Ag$_{4}$In$_{5}$Ga (C2/m, no. 12) by r2SCAN => mean Bader atomic volume of silver 20.7 Å^3, mean Bader atomic volume of indium 23.4 Å^3, mean Bader atomic volume of gallium 17.0 Å^3
Y$_{2}$Pt$_{3}$ZnGe$_{4}$ (P$\bar{4}$m2, no. 115) by r2SCAN => mean Bader atomic volume of yttrium 15.7 Å^3, mean Bader atomic volume of platinum 23.9 Å^3, mean Bader atomic volume of zinc 13.8 Å^3, mean Bader atomic volume of germanium 16.6 Å^3
LaYIrPd (F$\bar{4}$3m, no. 216) by r2SCAN => mean Bader atomic volume of lanthanum 20.1 Å^3, mean Bader atomic volume of yttrium 15.2 Å^3, mean Bader atomic volume of iridium 29.2 Å^3, mean Bader atomic volume of palladium 24.1 Å^3
Ti3PdAl4 (P4/mmm) by r2SCAN => mean Bader atomic volume of titanium 13.1 Å^3, mean Bader atomic volume of palladium 21.4 Å^3, mean Bader atomic volume of aluminum 16.1 Å^3
Tl$_{2}$AlPu$_{3}$O$_{12}$ (C2/m, no. 12) by r2SCAN+U => mean Bader atomic volume of thallium 31.1 Å^3, mean Bader atomic volume of aluminum 3.3 Å^3, mean Bader atomic volume of plutonium 13.9 Å^3, mean Bader atomic volume of oxygen 14.0 Å^3
Gd$_{2}$YPt$_{2}$CuIn$_{3}$ (Amm2, no. 38) by r2SCAN => mean Bader atomic volume of gadolinium 17.5 Å^3, mean Bader atomic volume of yttrium 15.5 Å^3, mean Bader atomic volume of platinum 28.1 Å^3, mean Bader atomic volume of copper 17.8 Å^3, mean Bader atomic volume of indium 23.2 Å^3
CaRh$_{2}$Ga$_{3}$ (Cmcm, no. 63) by r2SCAN => mean Bader atomic volume of calcium 14.7 Å^3, mean Bader atomic volume of rhodium 20.7 Å^3, mean Bader atomic volume of gallium 16.9 Å^3
YRuPtGe$_{2}$ (I$\bar{4}$m2, no. 119) by r2SCAN => mean Bader atomic volume of yttrium 15.5 Å^3, mean Bader atomic volume of ruthenium 18.5 Å^3, mean Bader atomic volume of platinum 21.4 Å^3, mean Bader atomic volume of germanium 16.6 Å^3
Rb2CdSbH (P21/m) by r2SCAN+rVV10 => mean Bader atomic volume of rubidium 32.0 Å^3, mean Bader atomic volume of cadmium 28.7 Å^3, mean Bader atomic volume of antimony 56.5 Å^3, mean Bader atomic volume of hydrogen 16.8 Å^3
MoAgZn$_{2}$ (P4/mmm, no. 123) by r2SCAN => mean Bader atomic volume of molybdenum 16.4 Å^3, mean Bader atomic volume of silver 16.8 Å^3, mean Bader atomic volume of zinc 13.3 Å^3
La$_{3}$Zn$_{3}$Al$_{8}$ (Immm, no. 71) by r2SCAN => mean Bader atomic volume of lanthanum 23.1 Å^3, mean Bader atomic volume of zinc 20.9 Å^3, mean Bader atomic volume of aluminum 19.5 Å^3
Zr$_{3}$Ag$_{4}$Zn$_{2}$ (Cccm, no. 66) by r2SCAN => mean Bader atomic volume of zirconium 15.9 Å^3, mean Bader atomic volume of silver 20.2 Å^3, mean Bader atomic volume of zinc 16.4 Å^3
Cs3Np3ZrS8 (R-3m) by r2SCAN+rVV10 => mean Bader atomic volume of cesium 36.5 Å^3, mean Bader atomic volume of neptunium 21.2 Å^3, mean Bader atomic volume of zirconium 13.0 Å^3, mean Bader atomic volume of sulfur 32.0 Å^3
RbAuScTe3 (P21/m) by r2SCAN+rVV10 => mean Bader atomic volume of rubidium 28.6 Å^3, mean Bader atomic volume of gold 24.1 Å^3, mean Bader atomic volume of scandium 11.6 Å^3, mean Bader atomic volume of tellurium 42.0 Å^3
NaAgSr$_{2}$Cl$_{6}$ (R3, no. 146) by r2SCAN+rVV10 => mean Bader atomic volume of sodium 8.9 Å^3, mean Bader atomic volume of silver 20.0 Å^3, mean Bader atomic volume of strontium 19.2 Å^3, mean Bader atomic volume of chlorine 34.2 Å^3
CaZr4S8 (R-3m) by r2SCAN => mean Bader atomic volume of calcium 13.5 Å^3, mean Bader atomic volume of zirconium 12.7 Å^3, mean Bader atomic volume of sulfur 30.1 Å^3
CaLa$_{4}$Y$_{3}$Te$_{8}$ (R$\bar{3}$m, no. 166) by r2SCAN+rVV10 => mean Bader atomic volume of calcium 14.2 Å^3, mean Bader atomic volume of lanthanum 25.0 Å^3, mean Bader atomic volume of yttrium 17.4 Å^3, mean Bader atomic volume of tellurium 42.3 Å^3
Rb3Y3SnS8 (R-3m) by r2SCAN+rVV10 => mean Bader atomic volume of rubidium 27.7 Å^3, mean Bader atomic volume of yttrium 14.5 Å^3, mean Bader atomic volume of tin 15.1 Å^3, mean Bader atomic volume of sulfur 33.0 Å^3
U2ClF6 (C2/m) by r2SCAN+U => mean Bader atomic volume of uranium 17.2 Å^3, mean Bader atomic volume of chlorine 29.1 Å^3, mean Bader atomic volume of fluorine 13.4 Å^3
Li2MgHfO4 (I-4m2) by r2SCAN => mean Bader atomic volume of lithium 3.0 Å^3, mean Bader atomic volume of magnesium 4.5 Å^3, mean Bader atomic volume of hafnium 9.7 Å^3, mean Bader atomic volume of oxygen 14.5 Å^3
Ga2Se2S (Cc) by r2SCAN => mean Bader atomic volume of gallium 13.9 Å^3, mean Bader atomic volume of selenium 32.9 Å^3, mean Bader atomic volume of sulfur 28.3 Å^3
TaNbNiP (P21/m) by r2SCAN => mean Bader atomic volume of tantalum 14.4 Å^3, mean Bader atomic volume of niobium 13.9 Å^3, mean Bader atomic volume of nickel 13.1 Å^3, mean Bader atomic volume of phosphorus 16.0 Å^3
perovskite TmCoO3 by r2SCAN+U => mean Bader atomic volume of thulium 11.3 Å^3, mean Bader atomic volume of cobalt 7.1 Å^3, mean Bader atomic volume of oxygen 10.4 Å^3
V2SiC (P63/mmc) by r2SCAN => mean Bader atomic volume of vanadium 8.8 Å^3, mean Bader atomic volume of silicon 16.7 Å^3, mean Bader atomic volume of carbon 10.5 Å^3